DFT results

With r2SCAN, we obtain for Sc substituting for Y in YCu2Ga2 (I4/mmm) (1 in 5) a density of states within about 0.4 eV of the Fermi level of 0.455 states/eV per atom.